DFT results

Crystal, Space group, System, Method, Remark, Specific surface energy [J/m²]
Ge2HfTa2Ti(100) surface, No. 107, film thickness 7.6 Å, PBEsol, -, 2.46
HgP2(100) surface, No. 33, film thickness 14.7 Å, r²SCAN+D3(BJ)+SOC, doubtful: it includes the strain energy of another functional's geometry, 0.54
Ca2PtAu, P21/m, "(100) surface, 10.8 Å film", HSE06, doubtful: it includes the strain energy of another functional's geometry, 0.56
Cs2NH5, Cm, "(010) surface, 8.8 Å film", r²SCAN, -, 0.13
CaIr2Zr(110) surface, No. 123, film thickness 11.4 Å, LDA, doubtful: it includes the strain energy of another functional's geometry, 1.89
Mn3Ga4, R-3m, "(10-11) surface, 7.1 Å film", r²SCAN+rVV10, doubtful: it includes the strain energy of another functional's geometry, 1.35
MoNbW4(010) surface, No. 38, film thickness 9.5 Å, PET-MAD-S 1.6 (machine-learned potential), -, 3.81
AgBaLaS3(010) surface, No. 11, film thickness 8.5 Å, PBEsol, -, 0.79